DFT results

Formula; Space group; System; Theory; Result; experiment
Ni2RhP; I-4; (001) surface; r2SCAN meta-GGA; surface energy σ 1.8 J/m²; -
ordered CuGa0.5Al0.5S2; I-4; -; the RPA on formation and cohesion (on r2SCAN's orbitals); "RPA cohesive energy 3.81 eV/atom; E_f (RPA) -0.89 eV/atom"; -
Mg2SSe2Zn; Cmc21; (110)-oriented surface; r2SCAN meta-GGA; E_vac − E_VBM 6.5 eV; -
F6PbZn2; P-31m; -; r2SCAN meta-GGA; ΔE_f -2.6 eV/atom; -
Na4O8Pt3; R-3m; (0001)-oriented surface; r2SCAN meta-GGA; surface energy σ 0.7 J/m²; -
cubic CaF3Rb; -; -; r2SCAN meta-GGA; "shear modulus 30 GPa; modulus of elasticity in tension 76 GPa"; shear modulus 27.28 GPa (perovskite, 298 K, Hill average of measured single-crystal constants, ultrasonic pulse)
MoTc2V8; C2/m; -; r2SCAN+DMFT at 600 K with a fixed double counting, paramagnetic; "E_g (DMFT, paramagnetic) 0.0 eV; DMFT mass enhancement 1/Z 1.20; γ_DMFT per f.u. 27.7 mJ/(mol K²); largest equal-time local moment along one axis in DMFT 1.84 μB; largest PM-state long-lived site magnetic moment along one axis calculated with DMFT 0.20 μB"; -
Mg4ZnO5; I4/m; -; r2SCAN meta-GGA; atomic volume 9 Å^3/atom; -
FeNiSi; Pnma; -; r2SCAN+DMFT at 600 K with a fixed double counting; "share of the density of states projected onto magnetic ions at the poorer gap edge in dynamical mean-field theory (0 if there is no gap or a wide band sets it) 0.00 %; DMFT average long-lived local moment per Fe atom 1.21 μB"; -
Cu3NbO4; I-42m; -; r2SCAN meta-GGA; atomic volume 12 Å^3/atom; -
K2O5Ti2; C2/m; -; HSE06 hybrid DFT; calculated band gap 5.0 eV; -
Na2O; Fm-3m; (111)-oriented surface; r2SCAN meta-GGA; E_vac − E_VBM 3.2 eV; -